SrAgZn2In (Imm2), (100) surface, 8.7 Å film by r2SCAN => density of states within about 0.2 eV of the Fermi energy 0.536 states/eV per atom
BaAuSn3 (I4mm), (100) surface, 7.5 Å film by HSE12+SOC (remark: doubtful) => density of states within about 0.2 eV of the Fermi energy 0.370 states/eV per atom
Au₃AgCu₂(101) surface (P4/mmm), 10.9 Å film by BEEF-vdW => density of states within about 0.2 eV of the Fermi energy 0.303 states/eV per atom
ZrWMoN₂(010) surface (Cc), 7.8 Å film by r2SCAN => density of states within about 0.2 eV of the Fermi energy 0.469 states/eV per atom
Ni₂AgIn₂(112̄0) surface (P3m1), 8.6 Å film by HSEsol (remark: doubtful) => density of states within about 0.2 eV of the Fermi energy 0.441 states/eV per atom
SrFeRhAs₂ (I4̄m2) by PBEsol => density of states within about 0.2 eV of the Fermi energy 0.484 states/eV per atom, GH 43.04 GPa, polycrystalline Young's modulus (Hill) 110.6 GPa, elastic stiffness constant C11 180.1 GPa, elastic stiffness constant C12 71.62 GPa, elastic stiffness constant C13 60.07 GPa
BaPd₂P₄(100) surface (I4/mmm), 13.6 Å film by PBEsol => density of states within about 0.2 eV of the Fermi energy 0.202 states/eV per atom
MgPt₅Pd₂(100) surface (I4/mmm), 3.9 Å film by r2SCAN (remark: doubtful) => density of states within about 0.2 eV of the Fermi energy 1.168 states/eV per atom
Ba2CaBiO6 (R-3), (11-20) surface, 9.2 Å film by HISS => density of states within about 0.2 eV of the Fermi energy 0.579 states/eV per atom
CaRuRhC₂(100) surface (I4̄m2), 11.1 Å film by rev-vdW-DF2 => density of states within about 0.2 eV of the Fermi energy 0.332 states/eV per atom
V₂Ni₁₃(100) surface (P1̄), 8.5 Å film by LDA => density of states within about 0.2 eV of the Fermi energy 1.388 states/eV per atom
Ti₂PBi(112̄0) surface (P6₃/mmc), 5.4 Å film by vdW-DF2 => density of states within about 0.2 eV of the Fermi energy 0.494 states/eV per atom
TiTa6Nb2 (P-3m1) by optB88-vdW => density of states within about 0.2 eV of the Fermi energy 1.413 states/eV per atom
LaY₄Al₂(112̄0) surface (R3̄m), 8.0 Å film by PBEsol => density of states within about 0.2 eV of the Fermi energy 1.296 states/eV per atom
CaPd₄Ge₂(001) surface (P4₂/mnm), 7.7 Å film by r2SCAN-L => density of states within about 0.2 eV of the Fermi energy 0.468 states/eV per atom
LaIr₂Ge₂ (P4/nmm) by optB88-vdW => density of states within about 0.2 eV of the Fermi energy 0.575 states/eV per atom
TaNi₂Al(110) surface (Fm3̄m), 6.3 Å film by HSEsol+SOC => density of states within about 0.2 eV of the Fermi energy 0.555 states/eV per atom
CoPd₃(100) surface (I4/mmm), 3.8 Å film by LDA => density of states within about 0.2 eV of the Fermi energy 1.505 states/eV per atom, spin polarization near EF -71.32 %, largest local spin magnetic moment μ_spin 2.110 μ_B
Sr2AuCu (P21/m) by vdW-DF => density of states within about 0.2 eV of the Fermi energy 0.555 states/eV per atom
CaMg₃Zn (P2₁/m) by BEEF-vdW => density of states within about 0.2 eV of the Fermi energy 0.515 states/eV per atom
TaPt5 (C2/m), (110) surface, 14.1 Å film by PBEsol => density of states within about 0.2 eV of the Fermi energy 0.655 states/eV per atom
Ti₃Nb₂C₂N₃ (I4/mmm) by r2SCAN => density of states within about 0.2 eV of the Fermi energy 0.387 states/eV per atom
Ir₃Si₂(112̄0) surface (P3̄m1), 6.0 Å film by PBEsol => density of states within about 0.2 eV of the Fermi energy 0.613 states/eV per atom
Mg₃Au₂In (P4/mmm) by r2SCAN+D4 => density of states within about 0.2 eV of the Fermi energy 0.322 states/eV per atom